Computed values

Formula & Space group & Theory & Remark & Bulk modulus [GPa] \\
\hline
HfTi2Te3H6 & Cm & PET-MAD-S 1.6 (machine-learned potential) & - & 70 \\
Mg4Au4GaSn3 & P-43m & MACE-MPA-0 (machine-learned potential) & - & 64 \\
Hf2ZrS2Se2Te2 & C2/m & rVV10 & - & 30 \\
Cd2HgZnS4 & R3m & PET-OMat-S (machine-learned potential) & - & 54 \\
HfTiZr6Pd4 & I4mm & DFT-PBEsol & - & 138 \\
TiNbWAl & P4mm & DFT-PBEsol & - & 171 \\
Ti2NP & P63/mmc & DFT-HSE06 & - & 220 \\
MgAg2SiS4 & Pmn21 & PET-OMAD-S (machine-learned potential) & - & 61 \\
ordered Sr0.5Ca0.5RuSi0.75Ge0.25 & I4mm & DFT-PBEsol & - & 56 \\
V2MoCr & F-43m & PET-OMat-S (machine-learned potential) & - & 213 \\
Ca2SnSe2S2 & Pbam & DFT (LDA) & - & 58 \\
SnSi4C5 & I-4m2 & DFT-PBEsol & - & 202 \\
B3N2P & I-4m2 & PET-OMat-S (machine-learned potential) & - & 255 \\
ordered MgZr0.5Ti1.5O5 & Cm & SevenNet-0+D3(BJ) (machine-learned potential) & - & 155 \\
GaAl3Sb2As2 & Pmm2 & PET-MAD-S 1.6 (machine-learned potential) & - & 58 \\
Cs2CaH2F2 & I4/mmm & PET-MAD-S 1.6+D3(BJ) (machine-learned potential) & - & 25 \\
In2GaAl3Sb6 & P3m1 & PET-OMat-S (machine-learned potential) & - & 43 \\
TiCu2Sn & I4/mmm & DFT-PBEsol & - & 123 \\
Sr2CoAuN & P4/mmm & PET-OMat-S (machine-learned potential) & - & 66 \\
PtCu2Al & P2/m & DFT-PBEsol & - & 182 \\
ordered Ca2SnSe3.5S0.5 & Pm & DFT-PBEsol & - & 50 \\
ZrSn3S5Se3 & R3m & MACE-MPA-0 (machine-learned potential) & - & 32 \\
CoIrSi4 & R-3m & PET-OMat-S (machine-learned potential) & - & 167 \\
Ta4WCr & P4/mmm & DFT-PBEsol & - & 230 \\
Hf2WAu & P4/mmm & vdW-DF3-opt2 & - & 167 \\
CoGe2Al6 & P-62m & DFT-PBEsol & - & 96 \\
KLaGe2O6 & Imm2 & LC-ωPBE & doubtful: the cell is unstable against strain in DFT & 223 \\
Ga3BP3As & Amm2 & PET-OMat-S (machine-learned potential) & - & 84 \\
ReIr5 & Cmmm & PET-OMAD-S (machine-learned potential) & - & 361 \\
Au3Cu5 & Cmmm & DFT-PBEsol & - & 171 \\
Ca3LaFe4C4 & I4mm & DFT-PBEsol & - & 63 \\
Sr5MgSe4S2 & C2/m & DFT-PBEsol & - & 49 \\